Calculated properties

Calculations on a Ga atom (neighbours O at 1.79, 1.83, 1.86 and 1.90 Å; nearest metal Ga at 2.92 Å; 2.4 Å from the defect) at interstitial H (charge +1; as a hydroxyl; nearest metals Ga at 2.4 Å, Ga at 2.4 Å, Ga at 3.0 Å, Ga at 3.1 Å and In at 3.4 Å) in amorphous In-Ga oxide (In:Ga = 1:2) with HSE06 on r²SCAN geometries (remark: such values missed their lab check; a learned potential made the glass) yield a nuclear quadrupole coupling constant C_Q of ⁷¹Ga of -16.7 MHz and a η (EFG) of 0.38.
With HSE06 on r²SCAN geometries, we obtain for a Ga atom (bonded to 4 O; 3.56 Å from the defect) at an O vacancy (charge +2; the missing O was bonded to 2 Ga and 1 Zn; nearest metals Zn at 2.5 Å, Ga at 2.9 Å, Ga at 2.9 Å, Zn at 2.9 Å and Ga at 3.1 Å) in amorphous ternary oxide containing gallium and zinc in a mole ratio of 1 to 1 (remark: such values missed their lab check; a learned potential made the glass; includes a lasting rearrangement of the glass) a nuclear quadrupole coupling constant C_Q of ⁷¹Ga of 16.0 MHz.
With HSE06 on r²SCAN geometries, we obtain for a Ga atom (bonded to 4 O at 1.81 to 1.89 Å) in amorphous In-Ga oxide (In:Ga = 1:5) (defect-free, quenched sample 6) (remark: such values missed their lab check; a learned potential made the glass) a nuclear quadrupole coupling constant C_Q of ⁷¹Ga of -16.3 MHz.
Calculations on a Ga atom (bonded to 4 O; 3.79 Å from the defect) at an O vacancy holding one H (charge +1; as H on metal; the missing O was bonded to 3 Ga; nearest metals Ga at 1.6 Å, Ga at 2.7 Å, Ga at 3.2 Å, Ga at 3.4 Å and Zn at 3.4 Å) in amorphous ternary oxide containing gallium and zinc in a mole ratio of 2 to 1 with HSE06 on r²SCAN geometries (remark: such values missed their lab check; a learned potential made the glass; the sign means little, as η is near 1) yield a nuclear quadrupole coupling constant C_Q of ⁷¹Ga of 13.4 MHz.
Calculations on a Ga atom (bonded to 4 O; 2.37 Å from the defect) at two interstitial H from a split H2 (charge 0; as one H on metal and a hydroxyl; the metals nearest to either H are Ga at 1.6 Å, Ga at 2.4 Å, Ga at 2.5 Å, Zn at 2.8 Å and Ga at 3.0 Å) in amorphous ternary oxide containing gallium and zinc in a mole ratio of 5 to 1 with HSE06 on r²SCAN geometries (remark: such values missed their lab check; a learned potential made the glass) yield a nuclear quadrupole coupling constant C_Q of ⁷¹Ga of 12.4 MHz.
With r²SCAN, we obtain for a Ga atom (bonded to 5 O; 3.31 Å from the defect) at an O vacancy holding one H (charge +1; as H on metal; the missing O was bonded to 3 Ga; nearest metals Ga at 1.9 Å, Ga at 2.2 Å, Ga at 2.6 Å, Ga at 2.7 Å and Ga at 2.9 Å) in amorphous-phase Ga2O3 (remark: such values missed their lab check; a learned potential made the glass) a nuclear quadrupole coupling constant C_Q of ⁷¹Ga of 10.4 MHz and a η (EFG) of 0.70.
Calculations on a Ga atom (bonded to 5 O; 2.72 Å from the defect) at interstitial H (charge -1; as H on metal; nearest metals In at 1.8 Å, Ga at 2.2 Å, Ga at 2.5 Å, Ga at 2.7 Å and In at 2.8 Å) in amorphous phase of In-Ga-Zn-O with 1:4:1 cation stoichiometry with HSE06 on r²SCAN geometries (remark: such values missed their lab check; a learned potential made the glass; usually not the lowest form at this charge; includes a lasting rearrangement of the glass) yield a nuclear quadrupole coupling constant C_Q of ⁷¹Ga of -9.0 MHz.
With HSE06 on r²SCAN geometries, we obtain for a Ga atom (neighbours O at 1.87, 1.88 and 1.89 Å; H at 1.55 Å; nearest metal Zn at 2.80 Å; 1.55 Å from the defect) at an O vacancy holding one H (charge +1; as H on metal; the missing O was bonded to 1 In and 2 Ga; nearest metals Ga at 1.6 Å, Ga at 2.8 Å, In at 2.8 Å, In at 2.9 Å and Zn at 3.2 Å) in amorphous phase of In-Ga-Zn-O with 1:2:1 cation stoichiometry (remark: such values missed their lab check; a learned potential made the glass) a nuclear quadrupole coupling constant C_Q of ⁷¹Ga of -28.9 MHz and a η (EFG) of 0.52.